Calculated properties

We ran rev-vdW-DF2 on the surface reaction N$_2$H$_4$(ads) → 2 NH$_2$(ads) on Rh(211) with 1.7 preadsorbed Cp ligands per nm² (supercell area of 1.78 nm²) (remark: not checked against measurements; the search may have missed a lower arrangement of the layer) and found that its ΔE$_r$ (each adsorbed species calculated separately) is -2.24 eV.
When a C atom (bonded to 3 H and Pt; C-Pt 2.07 Å) of intact adsorbed Pt(MeCp)Me3 on clean (10-10)-oriented GaN surface (1.01 nm⁻² coverage) is calculated with r2SCAN ΔSCF on r2SCAN+rVV10 geometries (remark: not checked against measurements; partly dissociated, with a bond stretched by over 18%; at best metastable, as a reacted form is lower), the core-level C 1s binding-energy shift (relative to C bonded to 3 H and Pt in gaseous Pt(MeCp)Me3) is 0.06 eV, the initial-state part of the C 1s shift (relative to C bonded to 3 H and Pt in gaseous Pt(MeCp)Me3) is 1.63 eV and the final-state (screening) part of the C 1s shift (relative to C bonded to 3 H and Pt in gaseous Pt(MeCp)Me3) is -1.57 eV.
When an antipolar Pbca ZrO$_2$ (211) slab in vacuum (5 cation layers) (HF adsorbed on both surfaces at 3 per 91 Å² each, indexed to lattice parameters 10.1, 5.3 and 5.1 Å) is calculated with one-shot HSE06 on r2SCAN+rVV10 orbitals and geometries (remark: this method missed its lab check; sensitive to the arrangement of H; the k-mesh can miss a band edge), the E$_{vac}$ − E$_{VBM}$(bulk) averaged over both surfaces is 7.92 eV.
We ran TASK on r2SCAN geometries on Si$_3$Ge (P-4m2) doped with nitrogen to 2.5×10²⁰ cm⁻³ (0.694% of the silicon sites) (ordered alloy, periodic charge-neutral dopants, site bordering 4 Si, lattice of the undoped alloy from r2SCAN, site point group m, no spin-orbit coupling) (remark: not checked against measurements) and found that its N contribution to the conduction band minimum is 0.0 % and its exchange splitting of the conduction band minimum (minority minus majority spin) is 0.008 eV.
When the Ga-Ga pair ($\mathrm{Ga_{Si}}$–$\mathrm{Ga_{Si}}$) in low quartz (silicon dioxide) (most stable configuration of each charge state) is calculated with hybrid DFT (HSE06) (remark: the pair may not be bound; not checked against measurements), the relaxation volume of the defect with charge -2, electron chemical potential at the VBM is 16.6 Å3, the relaxation volume in charge state -2 with the Fermi level at the conduction band minimum is -17.1 Å3, the slope of defect formation energy vs. (001) biaxial tensile strain, charge state -2, Fermi level at VBM is -77 meV/%, the lowest slope of formation energy vs. tensile strain among defect orientations, uniaxial stress along [100], charge -2, Fermi level at the valence band maximum is -51 meV/% and the formation energy change per unit tensile strain under [100] uniaxial stress, highest value over orientations, q = -2, E$_F$ at the valence band maximum is -28 meV/%.
We ran LAK on r2SCAN geometries on an O atom (bonded to 1 Ga and 3 Zn; 2.74 Å from the defect) at an O vacancy with one H 2.9 Å away (charge -1; as H on metal; the missing O was bonded to 1 Ga and 2 Zn; the metals nearest to the vacant site are Ga at 1.5 Å, Zn at 1.7 Å, Zn at 1.8 Å, Zn at 2.7 Å and Ga at 3.3 Å) in In-Ga-Zn oxide (amorphous, 1:3:6 metal atomic ratio) (remark: such values missed their lab check; a learned potential made the glass; metals trap two of the electrons, and in HSE06 such forms are almost never as stable as charge +1) and found that its oxygen-17 quadrupolar coupling C_Q is 2.13 MHz.
When an N atom (in NH2; bonded to 2 H, and to 2 Ni of the surface; one of 2 alike) of the adsorbed product of the step N2H4 → NH2* + NH2* (N2H4 dissociates at its N-N bond) on bare Ni(111) (coverage 1.20 per nm²) is calculated with r2SCAN ΔSCF on r2SCAN+rVV10 geometries (remark: not checked against measurements; the product may have lower forms), the E$_B$(N 1s) + Φ(adsorbate-free surface) − E$_B$(N 1s, N bonded to 2 H and N in N$_2$H$_4$ gas) is -3.24 eV, the N 1s BE shift due to initial-state effects (reference: N attached to 2 H and one other N in an isolated N$_2$H$_4$ molecule, after addition of the work function of the surface without adsorbate) is 0.93 eV and the final-state contribution ΔE$_{final}$ to the N 1s BE shift from N bonded to 2 H and N in gaseous N$_2$H$_4$ (vacuum-referenced by adding the adsorbate-free surface's work function) is -4.17 eV.
When interstitial oxygen near the interface between amorphous HfO$_2$ and the underlying amorphous InGaZnO$_4$ (interface #1, 1.6 Å into a-InGaZnO$_4$, bonds: In ×1, O ×1, Zn ×1 for charge 0 and Hf ×1, In ×1, Zn ×1 for charge -2) is calculated with DFT (r2SCAN) (remark: one site in one model; a metastable level in HSE06; the glass itself may hold the carrier; the same calculation in HSE06 missed its lab check), the thermodynamic charge-state transition energy (0/-1) measured from the valence band top of amorphous InGaZnO$_4$ is 1.37 eV.
We ran rev-vdW-DF2 on r2SCAN+rVV10 geometries on the reaction Si-CH3 + HBr → Si-Br + CH4 of one molecule with one Si-CH3 bond in Si$_{30}$C$_{10}$O$_{55}$H$_{30}$ model of organosilicate glass (SiCOH) with a methyl-to-silicon ratio of 1:3 (lowest obtained in a survey of bonds of the same type) (remark: the same calculation in r2SCAN+rVV10 missed its lab check on reaction energies; the glass is a bond-switching model) and found that its net reaction energy (zero at infinitely separated molecule and glass, byproduct evolved as free gas, exothermic negative) is -0.94 eV.
When an O atom (in C2H3O2; bonded to C, and to Si of the surface; one of 2 alike) of reacted acetic acid (split into C2H3O2 (on C and Si) and H (on C)) on bare 4H-SiC(11-20) (coverage 0.93 per nm²) is calculated with HSE06 ΔSCF on r2SCAN+rVV10 geometries (remark: not checked against measurements; other products may be lower), the O 1s binding energy shift relative to O bonded to C in gas-phase AcOH is -1.66 eV.
When the reaction Ru(C2H5)Cp(CO)2(g) + 71/8 O2(g) → Ru(s) + 9 CO2(g) + 13/4 H2(g) + 7/4 H2O(g) is calculated with ωB97M-V with measured sublimation enthalpies (remark: this method missed its lab check), the heat of reaction at 298 K (ΔH) is -38.32 eV.
We ran harmonic transition-state theory on rev-vdW-DF2 on the reaction Ti(CH3CH(CH3)O)4* → Ti(CH3CH(CH3)O)3* + CH3CH(CH3)O* on Si-terminated C54-TiSi2(111) precovered with 7.7 CH3 per nm² (supercell area of 1.82 nm²) (remark: this method missed its lab check on clean surfaces' barriers; the surface itself rearranges; an adsorbed state may be short-lived; the layer rearranges into a higher form than its reference, and a lower one may exist; a lower path, on which other bonds change too, may exist; may be too fast, as any rise to the separated fragments isn't counted) and found that its log₁₀ of the forward rate constant k$_f$ (s⁻¹) at 200 °C is -20.6, its log₁₀ of the forward rate constant k$_f$ (s⁻¹) at 300 °C is -15.4 and its log₁₀ of the forward rate constant k$_f$ (s⁻¹) at 400 °C is -11.7.
When the reaction IrO(chd)* → Ir(chd)* + O* on Ir(100) (chd: 1,3-cyclohexadiene) is calculated with r2SCAN+rVV10//rev-vdW-DF2 (remark: this method puts whole depositions too far uphill), the ΔE$_r$ (each adsorbed species calculated separately) is -0.17 eV.
We ran G0W0@ωB97X-D3(BJ)//ωB97X-D3(BJ) on gaseous SeI2 (name: selenium diiodide) (remark: not checked against measurements) and found that its IE of occupied level 8, numbered from the top with degenerate levels merged is 21.7 eV and its IE of occupied level 9, numbered from the top with degenerate levels merged is 23.9 eV.
We ran r2SCAN on r2SCAN+rVV10 geometries on a surface Mo atom (bonded to H and 10 Mo; level with the adsorbate-free surface's top heavy atom) beside intact adsorbed Hf(OtBu)4 on bare Mo(110) (coverage 0.65 per nm²) and found that its ground-state q$_{Bader}$(Mo) is 0.03 e and its net Bader charge of the core-ionized molybdenum atom, core-hole charge included is -0.40 e.
When an added F atom (bonded to 1 Al at 1.74 Å; 0.4 Å into the amorphous SiO2 from the interface) at an O vacancy with added 2 F (charge 0; 0.2 Å into the amorphous Al2O3 from the interface) in a stack of bilayer of a-Al$_2$O$_3$ on top of a-SiO$_2$ is calculated with PBEsol ΔSCF on HSE06 geometries (remark: atoms' shifts narrowly missed their lab check; one small model of the interface), the F 1s core-level binding energy referenced to the a-Al$_2$O$_3$ VBM (calibrated against one experimental line) is 682.38 eV.